PBEsol + SOC + Landauer transport run on Σ9 (771)/(-5-57) asymmetrical [1-10] tilt grain boundary in fcc iridium (remark: the same calculation in r2SCAN missed its lab check; may not be converged) finished: specific resistance = 0.629 fΩ m², mean electron reflection probability (incident from the (771) grain) = 55.2 %, mean electron reflection probability (incident from the (-5-57) grain) = 53.3 %, Landauer conductance per area = 0.8623 ×10¹⁵ S/m²
LAK + Landauer transport run on interlayer of silicon (8.1 atoms/nm²) sandwiched between two (111) surfaces of L1_2-ordered Al3Sc, layers listed bottom-up, with close-packed rows aligned and the two leads in twin orientation (remark: the same calculation in r2SCAN missed its lab check on sharp joins of pure metals; an idealized interface) finished: specific resistance = 0.989 fΩ m², mean electron reflection probability = 34.8 %, Landauer conductance per area = 0.3520 ×10¹⁵ S/m²
r2SCAN + Landauer transport run on Σ7 (0001) twist grain boundary in hcp Ru (remark: this method missed its lab check) finished: specific resistance = 0.627 fΩ m², mean electron reflection probability = 51.4 %, Landauer conductance per area = 0.8195 ×10¹⁵ S/m²
PBEsol + SOC + Landauer transport run on Σ3 CSL asymmetric tilt boundary in bcc Ta (GB planes (11-1) and (-1-15), rotation axis [1-10]) (remark: the same calculation in r2SCAN missed its lab check) finished: specific resistance = 0.470 fΩ m², mean electron reflection probability (incident from the (11-1) grain) = 44.7 %, mean electron reflection probability (incident from the (-1-15) grain) = 46.3 %, Landauer conductance per area = 0.9685 ×10¹⁵ S/m²
LAK + Landauer transport run on the asymmetric 52.2° grain boundary (3 -4 0)/(2 -11 10) (Σ75) in fcc Rh (remark: the same calculation in r2SCAN missed its lab check) finished: specific resistance = 0.403 fΩ m², mean electron reflection probability (incident from the (3 -4 0) grain) = 48.8 %, mean electron reflection probability (incident from the (2 -11 10) grain) = 48.3 %, Landauer conductance per area = 1.205 ×10¹⁵ S/m²
LAK + Landauer transport run on the CsCl-type RuAl(110) / 7 atomic planes of Ta-terminated rock-salt TaN(111) / CsCl-type RuAl(110) junction, listed from the bottom up, matched at 8:12:8 surface cells, strained by up to 3%, each crystal's close-packed rows turned from the last one's by 7° then 7° (remark: the same calculation in r2SCAN missed its lab check on sharp joins of pure metals; an idealized interface) finished: specific resistance = 3.93 fΩ m², mean electron reflection probability = 84.2 %, Landauer conductance per area = 0.2142 ×10¹⁵ S/m²
PBEsol + Landauer transport run on Cu(111)/Ru(0001) (fcc/hcp) contact with 6.8 at./nm² of interfacial N, stack given from the bottom upwards, 13:12 matched surface cells, coherency strain up to 1.4%, azimuthal misorientation 16° between successive crystals' close-packed rows (remark: the same calculation in r2SCAN missed its lab check on sharp joins of pure metals; an idealized interface) finished: specific resistance = 1.12 fΩ m², mean electron reflection probability (incident from the lower Cu) = 51.5 %, mean electron reflection probability (incident from the upper Ru) = 68.7 %, Landauer conductance per area = 0.5382 ×10¹⁵ S/m²
LAK + Landauer transport run on C11b-WSi2 (411) twin (remark: the same calculation in r2SCAN missed its lab check on pure metals' clean boundaries; sensitive to the cell, as the crystal has few channels) finished: specific resistance = 26.7 fΩ m², mean electron reflection probability = 77.6 %, Landauer conductance per area = 0.02903 ×10¹⁵ S/m²